First-principles data

formula  symmetry  theory  volume [Å³ per atom]
HBiSe₂O₆  #9  rVV10  15.0
Cu₂CdO₃  #10  r2SCAN  11.7